Formula & Symmetry & Method & Interband imaginary permittivity ε″ at 0.5 eV & Interband imaginary permittivity ε″ at 0.75 eV & Interband imaginary permittivity ε″ at 1 eV & Interband imaginary permittivity ε″ at 1.25 eV & Interband imaginary permittivity ε″ at 1.5 eV & Interband imaginary permittivity ε″ at 2 eV \\
\hline
ZrTi2Rh2In3 & Amm2 & DFT-r2SCAN & 74 & 56 & 46 & 40 & 35 & 22 \\